the aqueous conversion of [Cu(HPO4)(H2O)4] (square pyramidal, doublet, ligand bound by 1 phosphoryl O, protonated at phosphoryl O) to [Cu(HPO4)(H2O)4] (octahedral, doublet, ligand bound by 2 phosphoryl O, protonated at phosphoryl O) (ligand, in any protonation state: phosphate) was studied in PBE0-D3(BJ)/SMD//B3LYP-D4 with no outer waters (remark: not checked against measurements), where its standard Gibbs energy change (ΔG°, 25 °C) equals 6.6 kJ mol⁻¹.
Within r2SCAN, oxygen-deficient antipolar Pbca ZrO2 with cation fractions of 12.5% Al and 6.25% Ge compensated by vacancies at 3.12% of the oxygen positions (stress-free, one quasi-random Zr26Al4Ge2O62 cell) (remark: not checked against measurements) is found to have a shortest pseudocubic lattice parameter of 5.004 Å, an intermediate pseudocubic lattice constant of 5.079 Å and a longest pseudocubic axis of 5.219 Å.
Within RPBE//r²SCAN+rVV10, the etch step (*N)2(*NH)Si(NH2) + HF(g) → (*N)2(*NH)SiF + NH3(g) (HF replacing NH2) on β-Si3N4(0001) passivated by 6.0 NH2 and 6.0 NH per nm² (1.50 nm² cell) (remark: r2SCAN+rVV10 missed its lab check on barriers) is found to have an intrinsic activation energy (relative to the adsorbed reactant) of 1.23 eV, an energy of the transition state relative to the isolated reactants of 0.74 eV and a barrier for the reverse step, starting from the adsorbed products of 1.92 eV.
Within optB88-vdW//rev-vdW-DF2, CH3C(O)NCH adsorbed on Co(0001) (remark: the same calculation in rev-vdW-DF2 missed its lab check) is found to have a ΔE_f [CH4(g)/NH3(g)/H2O(g)/H2(g) reference] of 3.16 eV.
Within r2SCAN, an H atom (neighbours Zn at 1.74 Å (which has 4 O); nearest O at 2.26 and 2.46 Å) at interstitial H (charge 0; as H on metal; nearest metals Zn at 1.7 Å, In at 2.5 Å, Zn at 3.1 Å, In at 3.1 Å and In at 3.3 Å) in amorphous In-Ga-Zn-O (In:Ga:Zn = 5:1:6) (remark: a learned potential made the glass; the structure isn't a minimum in HSE06; this form is never the stable one in HSE06) is found to have a N_s↑ − N_s↓ in the atom's PAW sphere of 0.210 electrons.
a single Pd adatom on Ru(0001), with a quarter layer of O in hcp hollows (2×2) (unreacted with the surface) was studied in PBEsol (remark: the same calculation in r2SCAN+rVV10 missed its lab check), where its binding energy relative to the free atom (positive = bound) equals 3.67 eV.
Within r2SCAN, O diffusion along the Σ13 (431)[-111] symmetric tilt grain boundary in bcc Mo (remark: this method missed its lab check) is found to have a ΔE_sub of O relative to the most stable O state there of 0.61 eV and an energy penalty for interstitial occupancy by O relative to its most stable state there of 0.00 eV.
Within transition-state theory on rev-vdW-DF2//r²SCAN+rVV10, the reaction C6H4N3* + H2 → benzotriazole + H* at a full inhibitor layer of benzotriazole (bound by benzotriazole → C6H4N3* + ½ H2; 4.7 per nm²) on bare Cu(111) surface (1.48 nm² cell, gas at 10 Pa) (remark: r2SCAN+rVV10 missed its lab check on layers' densities and losses; other bonds change too) is found to have a common logarithm of the net per-site reaction rate in s⁻¹ at 150 °C, competition from other reactions ignored of -4.2, a common logarithm of the net per-site reaction rate in s⁻¹ at 250 °C, competition from other reactions ignored of -2.9, a common logarithm of the net per-site reaction rate in s⁻¹ at 350 °C, competition from other reactions ignored of -2.1 and a common logarithm of the net per-site reaction rate in s⁻¹ at 450 °C, competition from other reactions ignored of -1.4.
Within HSE06 on r²SCAN+rVV10 geometries, aluminum-doped HfO2 in the polar Pca2_1 phase, Al on 6.25% of cation sites with compensating V_O on 1.56% of O sites (clamped to the polar phase's (001) plane at -3% biaxial strain, in its own lowest orientation, one quasi-random Hf30Al2O63 cell) (remark: not checked against measurements) is found to have an energy of the highest filled state with respect to the polar Pca2_1 film's, with the anions as the alignment reference of -0.19 eV and a conduction-band offset relative to the polar Pca21 film (anion-aligned) of -0.37 eV.
Within r²SCAN+rVV10 on rescaled r²SCAN geometries, interstitial Cl in Mo3Al (Pm-3n) (most stable site, Cl next to 3 Mo and 2 Al, Cl taken from HCl with release of H2) (remark: not checked against measurements) is found to have a heat of solution without zero-point correction of 7.26 eV and an impurity solution energy after r2SCAN zero-point correction of 7.28 eV.
Within HSE06 ΔSCF on r²SCAN geometries, an O atom (neighbours In at 2.13 Å (which has 5 O), Zn at 2.15 Å (4 O), In at 2.17 Å (5 O), In at 2.18 Å (5 O); 2.94 Å from the defect) at an O vacancy holding one H (charge -1; as H on metal; the missing O was bonded to 3 In and 1 Ga; nearest metals Ga at 2.0 Å, In at 2.3 Å, In at 2.3 Å, In at 2.8 Å and Zn at 3.5 Å) in amorphous In-Ga-Zn-O (In:Ga:Zn = 3:2:1) (remark: not checked against measurements; a learned potential made the glass; it may ionize in a larger cell; metals trap two of the electrons, and in HSE06 such forms are almost never as stable as charge +1; includes a lasting rearrangement of the glass; without the cell's charged background, about 0.2 eV higher per unit of positive charge) is found to have an oxygen 1s core-level binding energy minus its mean value in the film without defects of 0.21 eV.
The reaction Si-Si + H2O → Si-OH + H-Si of one molecule with one Si-Si bond in a-SiO_x with x = 1.75 (simulation cell: Si40O70) (lowest found in a search over such bonds) was studied in PBE0-D3(BJ) on r²SCAN+rVV10 geometries (remark: the same calculation in r2SCAN+rVV10 missed its lab check on reaction energies; the glass is a bond-switching model), where its E(product) − E(empty glass) − E(free molecule) equals -0.59 eV.